First-principles data

r²SCAN+rVV10 run on bare Cu(111), inhibitor layer of CF3COOH (bound by CF3COOH → C2O2F3* + ½ H2), 1.48 nm² cell (remark: this method missed its lab check on layers' densities and losses) finished: ΔE per molecule added, θ = 4 → 4.7 nm⁻² = -1.04 eV, ΔE per molecule added, θ = 4.7 → 5.4 nm⁻² = -1.16 eV, ΔE per molecule added, θ = 5.4 → 6.1 nm⁻² = -1.06 eV, ΔE per molecule added, θ = 6.1 → 6.7 nm⁻² = 1.74 eV
HISS run on fluorine incorporated in place of oxygen in an amorphous Ga-Zn-O network (Ga-to-Zn ratio of 1 to 2), O site originally coordinated by Ga (1.85 Å) and three Zn (1.97, 2.02, 2.12 Å), E_F at the CBM, referenced to ½F2 and ½O2 (remark: a learned potential made the glass; not checked against measurements; one site in one model) finished: charged-state formation energy (q = +1) = -0.26 eV, charged-state formation energy (q = -1) = -0.47 eV
r²SCAN-D4//ωB97X-D3(BJ) run on the gas-phase dissociation SnF3(NH2) → SnF2(NH2) + F (remark: not checked against measurements) finished: ΔE_diss(0 K) = 4.52 eV
r²SCAN+rVV10 run on H-terminated Si(111) (one H per top-layer Si atom), O atom (in Cl2HMoO2; bonded to Mo, and to 2 Si of the surface) of reacted MoO2Cl2 (split into Cl2MoO (on H and Si) and O (on Si)), coverage = 0.87/nm2 (remark: other products may be lower) finished: length of the O–Mo bond = 2.23 Å, shortest O–Si bond length to the surface = 1.68 Å, longest O–Si bond length to the surface = 1.72 Å, Δz above the uppermost heavy atom of the adsorbate-free surface = 0.4 Å
PBEsol + defect scattering theory run on gold (Fm-3m), substitutional hafnium dopant finished: dρ_0/dc (c → 0) = 10.2 μΩ cm per at.%
r²SCAN ΔSCF run on amorphous Ga-Zn mixed oxide with a molar Ga-to-Zn ratio of 2:1, O atom (neighbours Ga at 1.85 Å (which has 5 O), Ga at 1.86 Å (5 O), Zn at 1.87 Å (4 O)), pristine structure from quench run 2 (remark: not checked against measurements; a learned potential made the glass) finished: O 1s chemical shift in binding energy, referenced to the average of all O sites in the defect-free film = -0.34 eV
r²SCAN on r²SCAN+rVV10 geometries run on fluorinated monoclinic HfO2(-111) with a surface F density of 18.3 × 10¹⁴ cm⁻², C atom (bonded to 3 F and C; one of 2 alike) of intact adsorbed hexafluoroacetylacetone (enol), coverage = 0.76/nm2 (remark: the surface is metastable, as it has a lower form; a bond of the surface opens) finished: ground-state q_Bader(C) = 1.90 e, QTAIM charge of C in the presence of the core hole, including the hole's charge = 0.94 e, ΔN_Bader of the adsorbate (core-hole state minus ground state, overestimates charge transfer) = 0.07, CLS_max − CLS_min for C 1s over like atoms (initial state) = 0.14 eV
HSE06 run on (Sc, Ta)-codoped t-Hf0.5Zr0.5O2 (P42/nmc) with dopants on 6.25% and 6.25% of cation sites, respectively, 0 GPa, Hf14Zr14Sc2Ta2O64 quasirandom supercell, single configuration (remark: not checked against measurements) finished: min(a_pc, b_pc, c_pc) = 5.060 Å, intermediate pseudocubic lattice parameter = 5.062 Å, longest pseudocubic axis = 5.195 Å